{"formula": "ULa3Cs4Se8", "sg": "R-3m", "xc": "r2SCAN+rVV10", "electron effective mass [m₀]": 0.60}
{"formula": "Y(CH3ON)2(HCO2)3", "sg": "C2", "xc": "r2SCAN shifted to the HSE06 gap", "long-wavelength limit of the optical refractive index n∞": 1.60, "electronic contribution to the dielectric constant": 2.56, "n(589 nm)": 1.62, "Δn (long-wavelength limit)": 0.041, "optical birefringence at 589 nm": 0.043, "Abbe no.": 51}